Simulation summary

Within HSE06, a Pt-for-Si substitution in β-silicon carbide (3C polytype, charge +1, spin 1/2, about C1 symmetry, nucleus: C with 3 Si at 1.86 to 1.89 Å and 1 Pt at 2.03 Å, 2.03 Å from the atom with the most spin) is found to have a ¹³C isotropic hyperfine parameter a_iso of 32.5 MHz, a b(¹³C) (where A∥ = a + 2b) of 22.6 MHz, a Voronoi atomic spin population ρ of 0.231 electrons, a N_s↑ − N_s↓ in the atom's PAW sphere of 0.008 electrons and a net p-electron spin within the atom's projector augmented-wave sphere of 0.121 electrons.